Calculated properties

* Sr2Hf7O16 in R-3, rhombohedral: r2SCAN degree of elongation of the equilibrium particle shape 1.35, equilibrium crystal shape (ECS) flatness 1, largest {hkl} Wulff area fraction 87 %, mean specific surface energy of the Wulff polyhedron 1.05 J/m2, formation energy of a 5 nm nanoparticle -3.619 eV atom⁻¹, Wulff shape sphericity Ψ 0.83
* TbFe2Al in P-3m1, trigonal: r2SCAN mean energy for a set of vacant lattice sites 1.61 eV
* Ag2MgSiTe4 in I-4, tetragonal: r²SCAN+rVV10 static permittivity ε_s in the screened Coulomb potential of a point charge 9.7
* Mg2HgCdS4 in I-42m, tetragonal: r²SCAN+rVV10 G-modulus 17 GPa, elastic modulus (E) 47 GPa
* stannite CuZn2InS4 in I-42m, Zn on In's site: the study of a defect (r²SCAN, along one configuration coordinate) defect luminescence FWHM at 300 K 0.18 eV
* TaFeSi in Pnma, orthorhombic: LDA V/N 12.8 Å³/atom
* ZnIn2SnO6 in R3, rhombohedral: r²SCAN+rVV10 degree of elongation of the equilibrium particle shape 1, Wulff shape sphericity Ψ 0.95
* maximum microcline (KAlSi3O8): r2SCAN net magnetization 0.00 μ_B/atom